First-principles data

| Compound | Space group | System | Functional | Remark | Result |
|---|---|---|---|---|---|
| alpha-quartz SiO2 | P3221 | Ag on Si's site, charge +1, spin 1, about C1 symmetry | r2SCAN on HSE06 geometries | a lower, rearranged state exists; may be spin-contaminated | N↑ − N↓ summed over all Ag atoms 0.06 electrons; N↑ − N↓ summed over all O atoms 1.96 electrons; N↑ − N↓ summed over all Si atoms -0.02 electrons |
| InN (P63mc) with C on 1.39% of the In sites (4.5×10²⁰ cm⁻³) | - | periodic array of neutral dopants, at the undoped r2SCAN lattice, site symmetry m, no spin-orbit coupling | LAK on r2SCAN geometries | not checked against measurements | E_F − E_CBM of the pure host at equal electron concentration with a homogeneous compensating background charge 1.181 eV |
| single Ge vacancy in the near-interface region of Al₂O₃ on (001)-oriented Ge | - | interface 1, Al₂O₃ against the upper (001) face of Ge, 3.3 Å into the Ge, site bonded to 4 Ge, Fermi level set to the Ge valence-band maximum, relative to Ge | HISS | one site in one model; its rebonding leaves an atom further out short of a bond; not converged with the cell's size; not checked against measurements | formation energy for a defect charge of +1 2.40 eV |
| H-covered Ge(100)-p(2×1) with all dimers doubly occupied (one H per dimer Ge) | - | C atom (in C6H18N3Ti; bonded to 3 H and N; one of 6 alike) of the adsorbed product of the step Ge-H* + Ti(NMe2)4 → Ge-Ti(NMe2)3* + HNMe2, surface coverage 0.78 nm⁻² | PBEsol ΔSCF on r2SCAN+rVV10 geometries | its lab check passed, but had no case like this; the product may have lower forms | C 1s core ionization energy (relative to the vacuum level of the surface with no adsorbate, calibrated using one experimental peak) 290.83 eV |
| glassy In₂O₃ | - | reaction In-O + H2 → In-H + H-O of one molecule with one In-O bond, at one 2.23 Å bond picked as typical, with the attacked In bonded to 6 O, and the leaving O to 4 In at angles of 101°, 103° and 114° to the bond, with the molecule beside it, before it reacts | r2SCAN+rVV10 | a learned potential made the glass; other bonds change too | In(attacked)–O(leaving) distance 2.30 Å; distance of the molecule's attacking hydrogen atom from the attacked indium atom 2.55 Å; distance between the molecule's attacking and transferred hydrogen atoms 0.76 Å; d(O_leaving–H_transferred) 1.92 Å |
| MgZnO₂ | Pmc2₁ | interstitial Ru atom, ordered alloy | r2SCAN with HSE06 band edges | a lower state may be missing; less sure for a partly filled d or f shell; an unsure finite-size correction; the host's gap may be too narrow | transition level ε(+4/+3) measured from the VBM 0.47 eV; transition level ε(+4/+3) measured down from the CBM 3.40 eV; transition level ε(+3/+2) measured from the VBM 1.17 eV; transition level ε(+3/+2) measured down from the CBM 2.70 eV |
| vacant O site with N introduced at the defect near the boundary between Si₄O₅N₂ and (001)-oriented Si | - | d_int = 0.3 Å (in a-Si₄O₅N₂, from interface #1) | r²SCAN | one site in one model; not checked against measurements | passivation reaction energy ΔE_r (products minus reactants, N₂ molecules as the atom reservoir, E_F at mid-gap of Si) -0.62 eV; defect passivation energy with NH₃ as the reactant and 3/2 H₂ as the byproduct (Fermi energy at the center of the silicon bandgap, negative if exothermic) 0.37 eV |
| In substituted at the Zr position in non-crystalline Zr₄₁Si₁₁N₄₈ | - | average over sites | RPBE on r2SCAN geometries | not checked against measurements; a learned potential made the glass; some hops differ from the host atom's; sites were chosen for an easy hop of the host's atom | vacancy binding energy, E_b, with a neighbouring Zr vacancy (positive if attractive) -0.13 eV |
| theta-Al₂O₃ | - | N dopant on an O site, O sublattice position coordinated by 4 Al atoms, mean separation 1.93 Å, total spin magnetization 1 μB (charge state 0), 0 μB (charge state -1), metastable state of the 0 defect | r²SCAN | this method missed its lab check | transition level ε(0/-1) measured from the VBM 1.16 eV; transition level ε(0/-1) measured down from the CBM 4.41 eV |
| shorted capacitor of tetragonal (P4mm) BaTiO3 (001) on SrO-ended SrRuO3(001) and under TiN(001) | - | 17 cation planes thick, ending in TiO2, cubic perovskite SrRuO3 and rock-salt TiN strained to fit the film, abrupt single-domain model, polarized away from the top interface, reached by spontaneous reversal from the opposite polarity | HSE06 band edges on the r2SCAN+rVV10 line-up | this method missed its lab check; the top electrode is strained by up to 6.1%; sensitive to spin; carriers spilled into the film in r2SCAN+rVV10, so barriers and fields reflect a pinned band edge, not the interface | n-type Schottky barrier with polarisation pointing away from the interface 0.37 eV; Φ_n (P pointing toward the interface) 0.47 eV; p-type Schottky barrier with polarisation pointing away from the interface 2.96 eV; Schottky barrier for holes Φ_Bp (P toward the contact) 2.86 eV |
| the reaction Rh(CH2CHCH2)2* + O* → Rh(CH2CHCH2)* + CH2CH(CH2)O* on Rh(100) | - | - | rev-vdW-DF2 | this method puts whole depositions too far uphill | ΔE of reaction with adsorbates at infinite separation 0.55 eV |
| InGaZnO₄ quenched into the amorphous state at 3 K ps⁻¹ | - | O atom (bonded to 1 In and 2 Ga at 1.86 to 2.15 Å), quenched, defect-free, sample ID 6 | LAK on r2SCAN geometries | such values missed their lab check; a learned potential made the glass | ¹⁷O NMR quadrupolar coupling parameter C_Q 3.73 MHz |